Computed values

α-Al2O3, F_{O}–N_{O} complex, charge 0, atom: Al with 4 O at 1.80 to 2.00 Å, 1 N at 1.88 Å and 1 F at 2.26 Å, 1.9 Å from the defect by r²SCAN → net Bader charge on Al in the ground state 2.49 e, Δq_Bader(Al) relative to the pristine bulk -0.02 e